Computed values

According to HSE06, Be2La2O5 [C2/c] has a calculated widest gap near the Fermi level of 5.667 eV and a calculated gap between filled and empty levels of 5.667 eV.